Simulation summary

r2SCAN meta-GGA run on a-InGaZnO4 at a low density of 5.24 g/cm³, Ga atom (bonded to 3 O and 1 H; to 4 O without the defect; 1.43 Å from the defect) at an O vacancy holding one H (charge -1; as H on metal; the missing O was bonded to 2 Ga and 1 Zn; nearest metals Ga at 1.4 Å, Ga at 1.4 Å, Zn at 1.9 Å, Ga at 3.8 Å and In at 3.8 Å) (remark: such values missed their lab check; a learned potential made the glass; metals trap two of the electrons, and in HSE06 such forms are almost never as stable as charge +1) finished: nuclear quadrupole coupling constant C_Q of ⁷¹Ga = -10.9 MHz, electric field gradient asymmetry parameter = 0.21
LAK on r2SCAN geometries run on amorphous multicomponent oxide with In, Ga and Zn cations in a mole ratio of 1:3:6, Ga atom (bonded to 5 O; to 4 O without the defect; 3.20 Å from the defect) at an O vacancy (charge 0; the missing O was bonded to 1 Ga and 3 Zn; nearest metals Zn at 1.5 Å, Zn at 1.6 Å, Zn at 1.9 Å, Ga at 2.6 Å and Zn at 3.1 Å) (remark: such values missed their lab check; a learned potential made the glass; includes a lasting rearrangement of the glass) finished: nuclear quadrupole coupling constant C_Q of ⁷¹Ga = -12.1 MHz
HSE06 on r2SCAN geometries run on amorphous gallium zinc oxide with an atomic Ga:Zn ratio of 5:1, Ga atom (bonded to 5 O; 2.08 Å from the defect) at an O vacancy holding one H (charge -1; as H on metal; the missing O was bonded to 2 Ga and 2 Zn; nearest metals Ga at 1.4 Å, Ga at 1.7 Å, Ga at 2.1 Å, Ga at 3.0 Å and Ga at 3.6 Å) (remark: such values missed their lab check; a learned potential made the glass; metals trap two of the electrons, and in HSE06 such forms are almost never as stable as charge +1) finished: nuclear quadrupole coupling constant C_Q of ⁷¹Ga = -20.0 MHz
LAK on r2SCAN geometries run on amorphous multicomponent oxide with In, Ga and Zn cations in a mole ratio of 1:3:2, Ga atom (bonded to 4 O; 2.71 Å from the defect) at an O vacancy holding two H (charge 0; as two H on metals; the missing O was bonded to 1 In, 1 Ga and 2 Zn; nearest metals Zn at 1.7 Å, Ga at 1.9 Å, Zn at 2.3 Å, In at 2.4 Å and Zn at 3.5 Å) (remark: such values missed their lab check; a learned potential made the glass) finished: nuclear quadrupole coupling constant C_Q of ⁷¹Ga = -20.5 MHz
r2SCAN with semicore states run on amorphous multicomponent oxide with In, Ga and Zn cations in a mole ratio of 2:2:1, Ga atom (bonded to 4 O at 1.80 to 1.86 Å) (the higher in coupling of 2 such), quenched, defect-free, sample ID 2 (remark: such values missed their lab check; a learned potential made the glass) finished: nuclear quadrupole coupling constant C_Q of ⁷¹Ga = 21.3 MHz
LAK on r2SCAN geometries run on Ga2O3 in the amorphous state, Ga atom (bonded to 5 O; 3.33 Å from the defect) at an O vacancy holding two H (charge +2; as one H on metal and a hydroxyl; the missing O was bonded to 3 Ga; nearest metals Ga at 1.8 Å, Ga at 1.8 Å, Ga at 2.6 Å, Ga at 3.1 Å and Ga at 3.5 Å) (remark: such values missed their lab check; a learned potential made the glass) finished: nuclear quadrupole coupling constant C_Q of ⁷¹Ga = -20.4 MHz
LAK on r2SCAN geometries run on amorphous multicomponent oxide with In, Ga and Zn cations in a mole ratio of 2:1:1, Ga atom (bonded to 4 O; 3.48 Å from the defect) (the higher in coupling of 2 such) at interstitial H (charge +1; as a hydroxyl; nearest metals Zn at 2.3 Å, Zn at 2.3 Å, In at 2.6 Å, Ga at 2.8 Å and In at 3.0 Å) (remark: such values missed their lab check; a learned potential made the glass) finished: nuclear quadrupole coupling constant C_Q of ⁷¹Ga = 7.2 MHz
LAK on r2SCAN geometries run on amorphous multicomponent oxide with In, Ga and Zn cations in a mole ratio of 1:2:1, Ga atom (bonded to 4 O at 1.82 to 1.94 Å), quenched, defect-free, sample ID 4 (remark: such values missed their lab check; a learned potential made the glass) finished: nuclear quadrupole coupling constant C_Q of ⁷¹Ga = 17.8 MHz
LAK on r2SCAN geometries run on amorphous indium gallium oxide with an atomic In:Ga ratio of 1:2, Ga atom (bonded to 4 O; 3.19 Å from the defect) at interstitial H (charge -1; as H on metal; nearest metals In at 1.8 Å, Ga at 1.9 Å, Ga at 3.2 Å, In at 3.3 Å and Ga at 3.7 Å) (remark: such values missed their lab check; a learned potential made the glass; usually not the lowest form at this charge) finished: nuclear quadrupole coupling constant C_Q of ⁷¹Ga = 15.5 MHz
LAK on r2SCAN geometries run on amorphous indium gallium oxide with an atomic In:Ga ratio of 1:1, Ga atom (bonded to 4 O; 3.64 Å from the defect) at an O vacancy holding one H (charge +1; as H on metal; the missing O was bonded to 1 In and 2 Ga; nearest metals Ga at 1.7 Å, In at 2.2 Å, Ga at 2.8 Å, In at 3.4 Å and Ga at 3.6 Å) (remark: such values missed their lab check; a learned potential made the glass; includes a lasting rearrangement of the glass; the sign means little, as η is near 1) finished: nuclear quadrupole coupling constant C_Q of ⁷¹Ga = 22.2 MHz
r2SCAN meta-GGA run on amorphous indium gallium oxide with an atomic In:Ga ratio of 3:1, Ga atom (neighbours O at 1.81, 1.85 and 1.86 Å; H at 1.64 Å; nearest metal In at 3.07 Å; 1.63 Å from the defect) at an O vacancy holding one H (charge -1; as H on metal; the missing O was bonded to 3 In and 1 Ga; nearest metals Ga at 1.6 Å, In at 2.3 Å, In at 2.6 Å, In at 3.0 Å and In at 3.6 Å) (remark: such values missed their lab check; a learned potential made the glass; it may ionize in a larger cell; metals trap two of the electrons, and in HSE06 such forms are almost never as stable as charge +1) finished: nuclear quadrupole coupling constant C_Q of ⁷¹Ga = -10.7 MHz, electric field gradient asymmetry parameter = 0.62
HSE06 on r2SCAN geometries run on amorphous In-Ga-Zn oxide (In:Ga:Zn = 1:4:1), Ga atom (bonded to 5 O at 1.87 to 2.04 Å) (the lower in coupling of 2 such), defect-free, quenched sample 1 (remark: such values missed their lab check; a learned potential made the glass) finished: nuclear quadrupole coupling constant C_Q of ⁷¹Ga = -14.4 MHz